Formula & Theory & Remark & Energy of adsorption from the free atom (negative for stable adsorption) [eV] \\
\hline
single silver atom on the (211) face of tungsten & GGA-PBEsol & the same calculation in r2SCAN+rVV10 missed its lab check on metal adatoms & -3.465 \\
isolated Cu adatom on Ag(111) under 3% biaxial tensile strain & GGA-PBEsol & the same calculation in r2SCAN+rVV10 missed its lab check on metal adatoms & -2.736 \\
single chromium atom on the (100) face of tantalum & RPBE & the same calculation in r2SCAN+rVV10 missed its lab check on metal adatoms; functionals disagree on its spin & -2.935 \\
atomic Si on a single SnS2 sheet (1T polytype, isolated adatom) & r2SCAN+rVV10 & not checked against measurements; may depend on the cell and k-mesh & -2.667 \\
single palladium atom on the (111) face of platinum & RPBE & the same calculation in r2SCAN+rVV10 missed its lab check on metal adatoms & -2.677 \\
single zinc atom on the (100) face of molybdenum & r2SCAN+rVV10 & this method missed its lab check on metal adatoms; the slab's magnetism may be an artefact & -2.421 \\
single vanadium atom on the (110) face of copper & r2SCAN+rVV10 & this method missed its lab check on metal adatoms; the adatom is metastable, as it's lower once it enters or rearranges the surface & -3.486 \\
single rhenium atom on the (111) face of iridium & RPBE & the same calculation in r2SCAN+rVV10 missed its lab check on metal adatoms & -4.886 \\
a single Au adatom on bare MgO(100) & HSE06+D3(BJ)//r2SCAN+rVV10 & the same calculation in r2SCAN+rVV10 missed its lab check on metal adatoms & -1.156 \\
a single Cu adatom on Al(111) with Bi in a quarter of its top layer & r2SCAN+rVV10 & this method missed its lab check on metal adatoms; the adatom is metastable, as it's lower once it enters or rearranges the surface; the adatom is partly embedded, or the surface buckles under it; the added element's arrangement is assumed & -3.417 \\
lone Sn adatom on the Ru(0001)-(1×1)-H surface with H at the fcc sites & r2SCAN+rVV10 & this method missed its lab check on metal adatoms & -3.593 \\
single N_ad on clean Al2O3(0001) (α phase) & r2SCAN+rVV10 & not checked against measurements & -0.989 \\
atomic Cr on a single PtS2 sheet (1T polytype, isolated adatom) & r2SCAN+rVV10 & this method missed its lab check on metal adatoms & -1.912 \\
single Pt atom adsorbed on the H-passivated Ge(100)-2×1 surface with one H per dimer atom & GGA-PBEsol & the same calculation in r2SCAN+rVV10 missed its lab check on metal adatoms; a lower site may have been missed; the adatom is metastable, as it's lower once it enters or rearranges the surface; it has partly or wholly broken a bond of the surface & -4.937 \\
single V adatom on clean TaC(100) & r2SCAN+rVV10 & this method missed its lab check on metal adatoms & -2.941 \\
single tantalum atom on the (0001) face of rhenium & r2SCAN+rVV10 & this method missed its lab check on metal adatoms & -7.287 \\
single niobium atom on the (111) face of rhodium & r2SCAN+rVV10 & this method missed its lab check on metal adatoms; the slab's magnetism may be an artefact & -6.825 \\
single indium atom on the (100) face of iron & r2SCAN+rVV10 & this method missed its lab check on metal adatoms & -3.052 \\
single H adatom on clean RuO2(110) & r2SCAN+rVV10 & not checked against measurements; the slab's magnetism may be an artefact & -3.511 \\
single Cr atom adsorbed on the pristine β-Mo2N(001) surface & r2SCAN+rVV10 & this method missed its lab check on metal adatoms; the slab's magnetism may be an artefact & -2.389 \\
a single Nb adatom on monolayer h-BN & rev-vdW-DF2 & the same calculation in r2SCAN+rVV10 missed its lab check on metal adatoms & -1.052 \\
a single Ag adatom on Nb(110) & RPBE & the same calculation in r2SCAN+rVV10 missed its lab check on metal adatoms & -2.361 \\
isolated Ir atom adsorbed on graphene at +3% biaxial strain & rev-vdW-DF2 & the same calculation in r2SCAN+rVV10 missed its lab check on metal adatoms & -1.773 \\
a single Na adatom on monolayer MoSe2 & GGA-PBEsol & the same calculation in r2SCAN+rVV10 missed its lab check on metal adatoms & -0.932 \\
single Pt adatom on clean TiC(100) & rev-vdW-DF2 & the same calculation in r2SCAN+rVV10 missed its lab check on metal adatoms & -4.834 \\
a single Ti adatom on monolayer WS2 under 3% of biaxial tension & rev-vdW-DF2 & the same calculation in r2SCAN+rVV10 missed its lab check on metal adatoms; a closer site of lower spin may have been missed & -2.327 \\
single magnesium atom on the (100) face of nickel & r2SCAN+rVV10 & this method missed its lab check on metal adatoms & -2.679 \\
single C adatom on clean InAs(110) & GGA-PBEsol & not checked against measurements; the adatom is metastable, as it's lower once it enters or rearranges the surface & -4.239 \\
single magnesium atom on the (100) face of palladium & GGA-PBEsol & the same calculation in r2SCAN+rVV10 missed its lab check on metal adatoms & -3.363 \\
a single F adatom on monolayer MoTe2 & r2SCAN+rVV10 & not checked against measurements & -2.233 \\
single germanium adatom on bare TiN(111) ending in Ti & r2SCAN+rVV10 & not checked against measurements; the slab's magnetism may be an artefact & -4.990 \\
single Ta adatom on clean InP(110) & GGA-PBEsol & the same calculation in r2SCAN+rVV10 missed its lab check on metal adatoms; the adatom is only metastable, as it can enter the surface; the adatom is metastable, as it's lower once it enters or rearranges the surface; it lies within the top layers, so is no ordinary adatom & -6.336 \\